DFT results

- LaCoNiGe2 (I-4m2): r²SCAN La 5d orbital occupancy per atom 2.3, DOS-weighted average of E − EF over occupied La 5d states -2.66 eV, La 4f orbital occupancy per atom 0.2, DOS-weighted average of E − EF over occupied La 4f states -1.91 eV, Co 3d orbital occupancy per atom 7.8, DOS-weighted average of E − EF over occupied Co 3d states -2.13 eV
- NpSbTe4 (C2/m): r²SCAN+rVV10 principal EFG component Vzz at the Sb site 5.12 ×10²¹ V/m², Sb quadrupolar asymmetry parameter ηQ 0.13, absolute value of the nuclear quadrupole coupling constant of antimony 67.3 MHz, frequency of the uppermost Sb NQR line 20.1 MHz
- Mg3Si2O5(OH)4 (#157): r²SCAN+rVV10 C11 240 GPa, C12 86.5 GPa, C13 17.5 GPa, C33 91.7 GPa, C44 10.7 GPa, C15 -2.0 GPa
- Rh4AlSi3 (#146): r²SCAN Rh 4d orbital occupancy per atom 8.4, DOS-weighted average of E − EF over occupied Rh 4d states -3.29 eV, Al 3p orbital occupancy per atom 2.1, DOS-weighted average of E − EF over occupied Al 3p states -4.73 eV, Si 3p orbital occupancy per atom 2.6, DOS-weighted average of E − EF over occupied Si 3p states -4.80 eV
- Ba2MgUS6 (P21/c): HSE calculated smallest direct gap 2.13 eV, calculated band gap including spin-orbit coupling 1.82 eV, calculated Eg^dir (with SOC) 1.82 eV
- Rb3GdSi2O7 (#194): r²SCAN volume 16.5 A^3/atom
- Li4GaIrO6 (#5): r²SCAN net magnetization 0.00 Bohr magnetons per atom
- strontium metaphosphate (#4): r²SCAN shifted to the HSE06 gap direct absorption edge (α = 1 μm⁻¹) 8.20 eV, calculated E_onset − Eg 0.54 eV, direct absorption edge (α = 10 μm⁻¹) 9.48 eV, α_direct at λ = 589 nm 0.00 per μm, ideal solar cell efficiency for a 0.5 μm thick absorber with direct absorption only 0.0 %